Calculated properties

We ran PBEsol on HSE06 geometries on the C–Si complex (CO–SiHf) in monoclinic HfO2 (charge -1, spin 1/2, on the O site with 4 Hf at a mean 2.20 Å, about C1 symmetry, nucleus: Hf with 6 O at 2.02 to 2.31 Å and 1 C at 2.33 Å, 2.33 Å from the atom with the most spin) (remark: this charge is never the stable one; the isotropic part lacks core polarization) and found that its isotropic ¹⁷⁷Hf hyperfine coupling a is 11.6 MHz and its axial ¹⁷⁷Hf hyperfine coupling b (A∥ = a + 2b) is 2.75 MHz.